- orthorhombic SrCa2B12O21 (space group Pmn21): DD-r2SCANH with spin-orbit coupling calculated band gap 10.72 eV
- monoclinic LiZn2BO4 (space group Pc): G0W0 with spin-orbit coupling calculated band gap 5.63 eV
- orthorhombic Ba2AsF (space group Pbca): HSE06+D3 calculated band gap 1.98 eV
- triclinic Zr16N17 (space group P-1): r²SCAN calculated band gap 0.00 eV
- orthorhombic CaNiZn2 (space group Cmcm): r²SCAN calculated band gap 0.00 eV
- tetragonal LuHf2Pt3Sn2Bi (space group P-4m2): HSE06 with spin-orbit coupling calculated band gap 0.41 eV
- β-yttrium fluoride: DD-r2SCANH with spin-orbit coupling calculated band gap 13.09 eV
- rhombohedral SrFe7Sc15InS32 (space group R3m): HSE calculated band gap 1.58 eV